Simulation summary

When a Si atom (bonded to 5 O at 1.65 to 1.83 Å; 1.8 Å from the defect's centre; 4.7 Å into the amorphous SiO2 from the interface) at an O dangling bond (backed by one Si) (charge -1; 5.8 Å into the amorphous SiO2 from the interface) in a stack of (110)Si/SiO₂ structure is calculated with PBEsol ΔSCF on HSE06 geometries (remark: atoms' shifts narrowly missed their lab check; one small model of the interface; atoms move off their sites; the frozen core made Si's shifts 12% too large in test molecules), the change in the same atom's Si 2p binding energy on introducing the defect is -1.00 eV, the initial-state contribution to the Si 2p core-level shift relative to the same atom without the defect is -0.88 eV and the final-state relaxation contribution to the Si 2p BE shift vs. the same atom with no defect is -0.12 eV.
When interstitial Y in diamond cubic Si [Fd-3m] (charge +3, atom: Si with 4 Si at 2.31 to 2.52 Å and 1 Y at 2.61 Å, 2.6 Å from the defect) is calculated with PBEsol ΔSCF on r2SCAN geometries (remark: such values missed their lab check; one k-point can split like atoms by about 0.3 eV; the frozen core may make Si's shifts 10 to 20% too large), the Si 2p core-level shift (CLS) referenced to the ideal bulk crystal is 1.32 eV.